Calculated properties

1. amorphous HfO<sub>2</sub> with a surface F density of 6.7 nm⁻², bis(cyclopentadienyl)ruthenium adsorbed, cell footprint 1.19 nm²: ωB97M-V//r²SCAN+rVV10 (remark: not checked against measurements; one patch of a glass that a learned potential made; the slab has a lower form) adsorption energy of the intact molecule, negative when bound -1.21 eV